Simulation summary

[DLPNO-CCSD(T)/CBS//B3LYP-D4 plus ωB97M-V/SMD solvation] Si(OSiH₃)₂(CH₃)–OSiH₃ + HF₂⁻(aq) (Si–O cleavage, low-k SiCOH cluster model), associative pathway, 3 additional explicit waters, etchant concentration 1 mol/L (remark: this method missed its lab check): Gibbs free energy of the reactant complex relative to the separated reactants at 25 °C = 35.6 kJ/mol, first transition-state free energy referenced to the reactants at infinite separation (silicon–fluorine bond formation, 25 °C) = 70.8 kJ/mol, Gibbs energy of the addition intermediate at 25 °C measured from the isolated reactants = 56.5 kJ/mol, ΔG‡ of the second TS (Si–O scission with H transfer, 25 °C) measured from the separated reactants = 70.3 kJ/mol, Gibbs free energy change from the separated reactants to the product complex at 25 °C = 36.8 kJ/mol
[PBE0-D3(BJ)/SMD//B3LYP-D4] aluminum silicate wet-etch step in which aqueous OH⁻ cleaves the Al–O bond of the model cluster [Al(OH)₃-OSi(OH)₃]⁻, hydrolysis in 1 M etchant with 3 extra explicit solvent waters (remark: this method missed its lab check; continuum solvation is poor at so high a charge; includes the metal's uptake of water; the metal may hold too few waters; forms with a further bridge, which can be much lower, were left out): Gibbs free energy of the reactant complex relative to the separated reactants at 25 °C = -2.2 kJ/mol, activation free energy ΔG‡ for breaking the Al-O bond at 25 °C (referenced to infinitely separated reactants) = 43.1 kJ/mol, Gibbs free energy change from the separated reactants to the product complex at 25 °C = 14.8 kJ/mol
[r2SCAN-D4/SMD//B3LYP-D4] aqueous cleavage of the Si-N bond of Si(SiH3)(NH2)2-NHSiH3 (a cluster model of silicon-rich nitride) by water (helped by H3PO4), associative pathway, 3 additional explicit waters, etchant concentration 1 mol/L (remark: this method missed its lab check): Gibbs free energy of the reactant complex relative to the separated reactants at 25 °C = -8.7 kJ/mol, first transition-state free energy referenced to the reactants at infinite separation (silicon–oxygen bond formation, 25 °C) = 24.6 kJ/mol, free energy of intermediate 1 (adduct) at 25 °C with respect to the separated reactants = -8.7 kJ/mol, Gibbs free energy change from the isolated reactants to the second transition state (involving 2 H transfers) at 25 °C = -12.5 kJ/mol, G(INT2, adduct) − G(separated reactants) at 25 °C = -57.1 kJ/mol, ΔG(TS3, H transfer) vs. separated reactants at 25 °C = -24.3 kJ/mol
[PBE0-D3(BJ)/SMD//B3LYP-D4] SiON wet-etch step in which H₃PO₄ cleaves the Si-N bond of the model cluster Si(OSiH₃)₂(NH₂)-NHSiH₃ in water, associative pathway, 3 additional explicit waters, etchant concentration 1 mol/L (remark: this method missed its lab check): Gibbs free energy of the reactant complex relative to the separated reactants at 25 °C = -1.9 kJ/mol, first transition-state free energy referenced to the reactants at infinite separation (silicon–oxygen bond formation, 25 °C) = 22.1 kJ/mol, free energy of intermediate 1 (adduct) at 25 °C with respect to the separated reactants = -9.6 kJ/mol, Gibbs free energy change from the isolated reactants to the second transition state (involving 2 H transfers) at 25 °C = 5.6 kJ/mol, G(INT2, adduct) − G(separated reactants) at 25 °C = -19.7 kJ/mol, TS3 free energy vs. free reactants (Si-N bond rupture, 25 °C) = -4.8 kJ/mol
[ωB97M-V/SMD//B3LYP-D4] Si-O bond breaking by H2O, with assistance from H₂SO₄, in the water-solvated Si(OH)F₂-OSiH₃ cluster model of SiO₂, 3 additional explicit water molecules, 1 M preassociated etchant, associative pathway (remark: this method missed its lab check): Gibbs free energy of the reactant complex relative to the separated reactants at 25 °C = 13.8 kJ/mol, first transition-state free energy referenced to the reactants at infinite separation (silicon–oxygen bond formation, 25 °C) = 51.3 kJ/mol, free energy of intermediate 1 (adduct) at 25 °C with respect to the separated reactants = 32.7 kJ/mol, Gibbs free energy change from the isolated reactants to the second transition state (involving 2 H transfers) at 25 °C = 51.3 kJ/mol, G(INT2, adduct) − G(separated reactants) at 25 °C = 43.4 kJ/mol, TS3 free energy vs. free reactants (Si-O bond rupture, 25 °C) = 45.2 kJ/mol
[LC-ωPBE-D3(BJ)/SMD//B3LYP-D4] H₃PO₄-induced Ti–O bond scission in Ti(OH)₃-OSi(OH)₃ (a cluster representing titanium silicate) in water, 3 extra explicit H2O, [etchant] = 1 M, incoming ligand coordinates to the metal first (remark: this method missed its lab check; includes the metal's uptake of water; the metal may hold too few waters; forms with a further bridge, which can be much lower, were left out): Gibbs free energy of the reactant complex relative to the separated reactants at 25 °C = -1.2 kJ/mol, first transition-state free energy referenced to the reactants at infinite separation (titanium–oxygen bond formation, 25 °C) = 2.7 kJ/mol, Gibbs free energy at 25 °C of intermediate Int1 (after the metal binds a new ligand other than water, before bond cleavage) referenced to the infinitely separated reactants = -22.2 kJ/mol, Gibbs free energy of the second transition state (H transfer) relative to the separated reactants at 25 °C = 5.0 kJ/mol, relative free energy of the bond-intact second intermediate bearing a new non-aqua ligand on the metal (25 °C, sum of isolated reactants set to zero) = 5.4 kJ/mol, TS3 free energy vs. free reactants (Ti-O bond rupture, 25 °C) = 9.6 kJ/mol
[r2SCAN-D4/SMD//B3LYP-D4] the aqueous cleavage of the Si-O bond of SiH2(OSiH3)-OSiH3 (a cluster model of hydrogen silsesquioxane) by HF2⁻, 3 further explicit waters, etchant at 1 mol/L, associative path (remark: this method missed its lab check): Gibbs free energy of the reactant complex relative to the separated reactants at 25 °C = 32.8 kJ/mol, first transition-state free energy referenced to the reactants at infinite separation (silicon–fluorine bond formation, 25 °C) = 45.7 kJ/mol, Gibbs energy of the addition intermediate at 25 °C measured from the isolated reactants = 28.7 kJ/mol, ΔG‡ of the second TS (Si–O scission with H transfer, 25 °C) measured from the separated reactants = 32.6 kJ/mol, Gibbs free energy change from the separated reactants to the product complex at 25 °C = 6.1 kJ/mol
[ωB97M-V/SMD//B3LYP-D4] the aqueous cleavage of the Zr-O bond of Zr(OH)3-OZr(OH)3 (a cluster model of ZrO2) by two HF, 3 further explicit waters, etchant at 1 mol/L, its parts already together, a path on which the metal first binds the new group (remark: this method missed its lab check; includes the metal's uptake of water; the metal may hold too few waters; forms with a further bridge, which can be much lower, were left out): Gibbs free energy of the reactant complex relative to the separated reactants at 25 °C = -74.5 kJ/mol, activation free energy ΔG‡ from the isolated reactants to TS1 at 25 °C (H transfer with formation of the Zr-F bond) = -60.5 kJ/mol, Gibbs free energy at 25 °C of intermediate Int1 (after the metal binds a new ligand other than water, before bond cleavage) referenced to the infinitely separated reactants = -139.4 kJ/mol, Gibbs free energy change from the free reactants to the second transition state (formation of the Zr–F bond and 2 hydrogen transfers) at 25 °C = -101.8 kJ/mol, relative free energy of the bond-intact second intermediate bearing a new non-aqua ligand on the metal (25 °C, sum of isolated reactants set to zero) = -184.7 kJ/mol, Gibbs free energy change at 25 °C from the separated reactants to the third transition state (2 H transfers) = -128.3 kJ/mol
[DLPNO-CCSD(T)/CBS//B3LYP-D4 plus ωB97M-V/SMD solvation] reaction of the OH⁻ anion with In(OH)₂(H₂O)–AsH₂ (model compound for InAs) that cleaves the In–As linkage in water, hydrolysis in 1 M etchant with 3 extra explicit solvent waters (remark: this method missed its lab check; includes the metal's uptake of water; the metal may hold too few waters): Gibbs free energy of the reactant complex relative to the separated reactants at 25 °C = -36.9 kJ/mol, Gibbs energy of the intermediate relative to the separated reactants (with the bond broken and no new group other than water on the metal, 25 °C) = 64.2 kJ/mol, Gibbs free energy of the second transition state (H transfer) relative to the separated reactants at 25 °C = 76.7 kJ/mol, Gibbs free energy change from the separated reactants to the product complex at 25 °C = 7.1 kJ/mol
[ωB97M-V/SMD//B3LYP-D4] aqueous Si-Ge oxidation by CH3CO3H (SiGe cluster model: SiH(GeH₃)₂-GeH₃), microsolvated by 3 additional H2O, c(etchant) = 1 mol/L, oxidation in multiple steps (remark: this method missed its lab check): Gibbs free energy of the reactant complex relative to the separated reactants at 25 °C = 21.8 kJ/mol, ΔG‡(TS1) relative to separated reactants (Si–O formation + 2 H transfers, 25 °C) = 97.2 kJ/mol, Gibbs energy of the addition intermediate at 25 °C measured from the isolated reactants = 95.4 kJ/mol, Gibbs energy of the second transition state relative to the separated reactants (Ge-O forms, Si-Ge breaks, O-O breaks and 2 H transfers, 25 °C) = 121.2 kJ/mol, Gibbs free energy change from the separated reactants to the product complex at 25 °C = -390.8 kJ/mol
[ωB97M-V/SMD//B3LYP-D4] Ga–P oxidation by H₂O₂(aq) in GaP modeled as the Ga(OH)₂(H₂O)-PH₂ cluster, microsolvated by 3 additional H2O, c(etchant) = 1 mol/L, oxidation in multiple steps (remark: this method missed its lab check; includes the metal's uptake of water; the metal may hold too few waters): Gibbs free energy of the reactant complex relative to the separated reactants at 25 °C = -5.5 kJ/mol, Gibbs energy of the first intermediate relative to the separated reactants (with the bond whole and no new group other than water on the metal after the oxidant has split, 25 °C) = -316.5 kJ/mol, Gibbs energy at 25 °C of the second transition state, where the gallium–oxygen bond forms, referenced to infinitely separated reactants = -301.0 kJ/mol, Gibbs energy of the second intermediate relative to the separated reactants (with the bond whole and a new group other than water on the metal after the oxidant has split, 25 °C) = -313.9 kJ/mol, Gibbs free energy change from the separated reactants to the product complex at 25 °C = -341.1 kJ/mol
[ωB97M-V/C-PCM//B3LYP-D4] cleavage of the silicon–chlorine bond by aqueous F⁻ on a halogen-etched silicon surface modeled as a SiH(SiH₃)₂–Cl cluster, associative pathway, 3 additional explicit waters, etchant concentration 1 mol/L (remark: this method missed its lab check): Gibbs free energy of the reactant complex relative to the separated reactants at 25 °C = 37.3 kJ/mol, Gibbs energy of the addition intermediate at 25 °C measured from the isolated reactants = -41.7 kJ/mol, Gibbs free energy change from the separated reactants to the product complex at 25 °C = -43.7 kJ/mol
[ωB97M-V/C-PCM//B3LYP-D4] aqueous-phase hydrolysis of the Si-O linkage by H₃O⁺ in the Si(OSiH₃)(OH)F-OSiH₃ cluster representing SiO₂, associative pathway, 3 additional explicit waters, etchant concentration 1 mol/L (remark: this method missed its lab check; probably too high, as the hydronium must stay beside the bond): Gibbs free energy of the reactant complex relative to the separated reactants at 25 °C = 41.9 kJ/mol, first transition-state free energy referenced to the reactants at infinite separation (silicon–oxygen bond formation, 25 °C) = 72.2 kJ/mol, free energy of intermediate 1 (adduct) at 25 °C with respect to the separated reactants = 79.4 kJ/mol, Gibbs free energy change from the isolated reactants to the second transition state (involving 2 H transfers) at 25 °C = 92.6 kJ/mol, G(INT2, adduct) − G(separated reactants) at 25 °C = 88.5 kJ/mol, TS3 free energy vs. free reactants (Si-O bond rupture, 25 °C) = 86.3 kJ/mol
[LC-ωPBE-D3(BJ)/SMD//B3LYP-D4] reaction of H₃O⁺(aq) with the low-k SiOCH model cluster Si(CH₃)₂(OH)-OSiH₃ that hydrolyzes the Si–O bond, associative pathway, 3 additional explicit waters, etchant concentration 1 mol/L (remark: this method missed its lab check; probably too high, as the hydronium must stay beside the bond): Gibbs free energy of the reactant complex relative to the separated reactants at 25 °C = 32.4 kJ/mol, activation free energy ΔG‡ from the isolated reactants to TS1 at 25 °C (H transfer with formation of the Si-O bond) = 105.2 kJ/mol, Gibbs energy of the addition intermediate at 25 °C measured from the isolated reactants = 94.4 kJ/mol, ΔG‡ of the second TS (Si–O scission with H transfer, 25 °C) measured from the separated reactants = 104.4 kJ/mol, Gibbs free energy change from the separated reactants to the product complex at 25 °C = 50.2 kJ/mol
[ωB97M-V/C-PCM//B3LYP-D4] Si–O bond cleavage in SiF₃-OSi(OH)F₂ (a cluster model of SiO₂) by F⁻ in aqueous solution, associative pathway, 3 additional explicit waters, etchant concentration 1 mol/L (remark: this method missed its lab check): Gibbs free energy of the reactant complex relative to the separated reactants at 25 °C = 0.3 kJ/mol, free energy of intermediate 1 (adduct) at 25 °C with respect to the separated reactants = -42.8 kJ/mol, relative Gibbs energy of TS2 (Si-F formation and H transfer, 25 °C, separated reactants = 0) = -1.4 kJ/mol, G(INT2, adduct) − G(separated reactants) at 25 °C = 1.7 kJ/mol, Int3 adduct free energy vs. free reactants (25 °C) = -30.0 kJ/mol, Gibbs free energy change from the separated reactants to the product complex at 25 °C = -48.4 kJ/mol
[PBE0-D3(BJ)/SMD//B3LYP-D4] the aqueous cleavage of the B-O bond of [B(OH)3-OSiH3]⁻ (a cluster model of borosilicate glass) by acid hydrolysis with H3O⁺, 3 further explicit waters, etchant at 1 mol/L, dissociative path (remark: this method missed its lab check): Gibbs free energy of the reactant complex relative to the separated reactants at 25 °C = -25.2 kJ/mol, Gibbs energy of the first transition state relative to the separated reactants (B-O breaks, 25 °C) = -0.5 kJ/mol, ΔG(intermediate) vs. separated reactants (bond broken, site left vacant, 25 °C) = -42.6 kJ/mol, Gibbs energy at 25 °C of the second transition state, where the boron–oxygen bond forms, referenced to infinitely separated reactants = -5.6 kJ/mol, Gibbs free energy change from the separated reactants to the product complex at 25 °C = -12.7 kJ/mol
[ωB97M-V/C-PCM//B3LYP-D4] attack by H₂O₂, with retention of its O–O bond, that ruptures the Al–O bond of an Al(OH)F(H₂O)-OAl(OH)₂(H₂O) cluster representing Al₂O₃ in aqueous medium, 3 extra explicit H2O, [etchant] = 1 M, incoming ligand coordinates to the metal first (remark: this method missed its lab check; includes the metal's uptake of water; the metal may hold too few waters; forms with a further bridge, which can be much lower, were left out): Gibbs free energy of the reactant complex relative to the separated reactants at 25 °C = -8.8 kJ/mol, first transition-state free energy referenced to the reactants at infinite separation (aluminum–oxygen bond formation, 25 °C) = -12.2 kJ/mol, Gibbs free energy at 25 °C of intermediate Int1 (after the metal binds a new ligand other than water, before bond cleavage) referenced to the infinitely separated reactants = -29.8 kJ/mol, Gibbs free energy change from the isolated reactants to the second transition state (involving 3 H transfers) at 25 °C = -4.7 kJ/mol, relative free energy of the bond-intact second intermediate bearing a new non-aqua ligand on the metal (25 °C, sum of isolated reactants set to zero) = -40.8 kJ/mol, TS3 free energy vs. free reactants (Al-O bond rupture, 25 °C) = 18.1 kJ/mol
[ωB97M-V/SMD//B3LYP-D4] aqueous cleavage of the Si-Si bond of SiH-Si under the dimer of a nine-atom cage cut from Si(100) and capped with H (a cluster model of silicon) by F⁻, extra explicit H2O: 3, etchant: 1 mol/L, pathway: direct, no adduct (remark: this method missed its lab check): Gibbs free energy of the reactant complex relative to the separated reactants at 25 °C = 31.3 kJ/mol, G_rel of the first TS (Si-F forming, Si-Si breaking) at 25 °C, referenced to the free reactants = 97.2 kJ/mol, Gibbs energy with respect to the infinitely separated reactants of the intermediate with the bond cleaved and a new group attached to the centre at 25 °C = 81.0 kJ/mol, Gibbs free energy of the second transition state (H transfer) relative to the separated reactants at 25 °C = 118.3 kJ/mol, Gibbs free energy change from the separated reactants to the product complex at 25 °C = -22.5 kJ/mol
[LC-ωPBE-D3(BJ)/SMD//B3LYP-D4] aqueous cleavage of the Sn-O bond of Sn(OH)3-OSn(OH)2CH3 (a cluster model of a tin-oxo resist) by HF with H3O⁺, extra explicit H2O: 3, etchant: 1 mol/L, preassociated, pathway: metal binds incoming ligand first (remark: this method missed its lab check; includes the metal's uptake of water; the metal may hold too few waters; forms with a further bridge, which can be much lower, were left out): Gibbs free energy of the reactant complex relative to the separated reactants at 25 °C = -86.2 kJ/mol, first transition-state free energy referenced to the reactants at infinite separation (tin–fluorine bond formation, 25 °C) = -40.4 kJ/mol, Gibbs free energy at 25 °C of intermediate Int1 (after the metal binds a new ligand other than water, before bond cleavage) referenced to the infinitely separated reactants = -98.4 kJ/mol, Gibbs free energy change from the isolated reactants to the second transition state (involving 2 H transfers) at 25 °C = -83.2 kJ/mol, relative free energy of the bond-intact second intermediate bearing a new non-aqua ligand on the metal (25 °C, sum of isolated reactants set to zero) = -105.6 kJ/mol, TS3 free energy vs. free reactants (Sn-O bond rupture, 25 °C) = -70.7 kJ/mol
[ωB97M-V/SMD//B3LYP-D4] hydrolytic Si–N scission mediated by aqueous HF in a Si(NH₂)₂(OH)-NHSiH₃ cluster representing silicon nitride, associative pathway, 3 additional explicit waters, etchant concentration 1 mol/L (remark: this method missed its lab check): Gibbs free energy of the reactant complex relative to the separated reactants at 25 °C = 0.6 kJ/mol, first transition-state free energy referenced to the reactants at infinite separation (silicon–oxygen bond formation, 25 °C) = 17.5 kJ/mol, free energy of intermediate 1 (adduct) at 25 °C with respect to the separated reactants = 2.5 kJ/mol, G(INT2, adduct) − G(separated reactants) at 25 °C = -6.9 kJ/mol, Gibbs free energy change at 25 °C from the separated reactants to the third transition state (2 H transfers) = 20.5 kJ/mol, Int3 adduct free energy vs. free reactants (25 °C) = -31.4 kJ/mol
[PBE0-D3(BJ)/SMD//B3LYP-D4] Si–N bond cleavage in SiH(NH₂)₂-NHSiH₃ (H-rich nitride or polysilazane model cluster) via acidic hydrolysis with aqueous H₃O⁺, associative pathway, 3 additional explicit waters, etchant concentration 1 mol/L (remark: this method missed its lab check): Gibbs free energy of the reactant complex relative to the separated reactants at 25 °C = -20.8 kJ/mol, first transition-state free energy referenced to the reactants at infinite separation (silicon–oxygen bond formation, 25 °C) = -0.6 kJ/mol, free energy of intermediate 1 (adduct) at 25 °C with respect to the separated reactants = -25.8 kJ/mol, G(INT2, adduct) − G(separated reactants) at 25 °C = -6.2 kJ/mol, Int3 adduct free energy vs. free reactants (25 °C) = -72.1 kJ/mol, relative Gibbs energy of TS4 (Si-O bond forming, 25 °C, separated reactants = 0) = -28.8 kJ/mol
[ωB97M-V/SMD//B3LYP-D4] aqueous-phase attack of the HF₂⁻ ion that cleaves the Si–N bond of Si(OH)₃-NHSiF₃ (a cluster representing silicon nitride), associative pathway, 3 additional explicit waters, etchant concentration 1 mol/L (remark: this method missed its lab check): Gibbs free energy of the reactant complex relative to the separated reactants at 25 °C = 4.9 kJ/mol, activation free energy ΔG‡ from the isolated reactants to TS1 at 25 °C (H transfer with formation of the Si-F bond) = 72.3 kJ/mol, free energy of intermediate 1 (adduct) at 25 °C with respect to the separated reactants = 10.9 kJ/mol, Gibbs free energy change from the isolated reactants to the second transition state (involving 2 H transfers) at 25 °C = 24.7 kJ/mol, G(INT2, adduct) − G(separated reactants) at 25 °C = 11.4 kJ/mol, Gibbs free energy change at 25 °C from the separated reactants to the third transition state (2 H transfers) = 46.7 kJ/mol
[PBE0-D3(BJ)/SMD//B3LYP-D4] oxidation of the In–As bond in InAs (modeled as the cluster In(OH)₂(H₂O)-AsH₂) by H₂O₂ together with H₃O⁺ in water, 3 additional explicit water molecules, 1 M preassociated etchant, stepwise oxidation (remark: this method missed its lab check; includes the metal's uptake of water; the metal may hold too few waters): Gibbs free energy of the reactant complex relative to the separated reactants at 25 °C = -65.4 kJ/mol, Gibbs energy of the first transition state relative to the separated reactants (As-O forms, O-O breaks and 2 H transfers, 25 °C) = 35.1 kJ/mol, Gibbs energy of the first intermediate relative to the separated reactants (with the bond whole and no new group other than water on the metal after the oxidant has split, 25 °C) = -304.0 kJ/mol, Gibbs free energy change from the isolated reactants to the second transition state (involving 2 H transfers) at 25 °C = -299.5 kJ/mol, Gibbs energy of the second intermediate relative to the separated reactants (with the bond whole and no new group other than water on the metal after the oxidant has split, 25 °C) = -315.8 kJ/mol, Gibbs energy of the third activated complex (In-O bond forming) minus the summed Gibbs energies of the individual reactants at 25 °C = -299.8 kJ/mol
[PBE0-D3(BJ)/SMD//B3LYP-D4] the aqueous cleavage of the Si-H bond of Si(SiH3)3-H (a cluster model of silicon) by HO2⁻ (keeping its O-O bond), 3 further explicit waters, etchant at 1 mol/L, associative path (remark: this method missed its lab check): Gibbs free energy of the reactant complex relative to the separated reactants at 25 °C = 28.8 kJ/mol, first transition-state free energy referenced to the reactants at infinite separation (silicon–oxygen bond formation, 25 °C) = 41.2 kJ/mol, Gibbs energy of the addition intermediate at 25 °C measured from the isolated reactants = 29.9 kJ/mol, Gibbs free energy ΔG at 25 °C of the second transition state, in which the Si–H bond breaks and hydrogen is transferred, referenced to infinitely separated reactants = 74.5 kJ/mol, Gibbs free energy change from the separated reactants to the product complex at 25 °C = -13.6 kJ/mol